DFT results

| Compound | Symmetry | System | Method | Remark | Result |
|---|---|---|---|---|---|
| rutile-type TiO2 with 2 substitutional Al on the Ti sublattice and 1 vacancy on the O sublattice per 16-formula-unit cell | - | lowest arrangement found, (101) film strained 50% of the way to the lattice of RuO2, space group P1, the ideal rutile cell's axes, single domain at 0 K and fixed strain | LDA | the same calculation in r2SCAN+rVV10 missed its lab check; the rutile cell can't hold a distortion that may lower it; for one orientation of the dopants; the cell is polar, so this may be a frozen ferroelectric's response; undoped rutile TiO2 comes out much too soft | large-signal out-of-plane permittivity over ±1 MV/cm 168; polarisation response to a 1 MV/cm field normal to the film, in the less polarisable sense 14.60 μC/cm²; stored energy density at an out-of-plane field of 1 MV/cm in the stiffer direction 6.07 J/cm³ |
| Cu | #225 | Mg_Cu + C_i defect complex, supercell of 108 sites, pair distance 2.12 Å, 4 shared host neighbours, C with 5 neighbouring Cu | r²SCAN | - | relaxation volume change ΔV_rel on pairing 0.5 Å³; largest displacement among the host lattice atoms 0.25 Å; net Bader charge of magnesium 1.55 e; nearest Mg–Cu separation 2.52 Å; Mg off-site displacement 0.15 Å; net Bader charge of carbon -1.09 e |
| interstitial Ir impurity in hydrogenated silicon carbonitride dielectric (amorphous SiCN:H, [H] = 39 at.%) | - | charge state +3, ground-state site in each structural model, averaged over models | r²SCAN | the glass is a bond-switching model | Ir Bader charge 0.14 e; net spin magnetization 0 μB |
| beta-Si3N4 | P63/m | Mn migration by the interstitial mechanism, path: the lowest for long-range travel along one line, charge 0 | r²SCAN | the supercell may bias an open shell's anisotropy; a doubtful electronic state; not checked against measurements | activation energy for migration under hydrostatic strain, volume change -1.5% 0.348 eV; activation energy for migration under hydrostatic strain, volume change +1.5% 0.315 eV; activation energy for migration under -2% biaxial strain in the (001) plane 0.450 eV; activation energy for migration under +2% biaxial strain in the (001) plane 0.210 eV; migration energy at -1% strain under uniaxial stress along [100], most favorable orientation 0.332 eV; migration energy at +1% strain under uniaxial stress along [100], most favorable orientation 0.283 eV |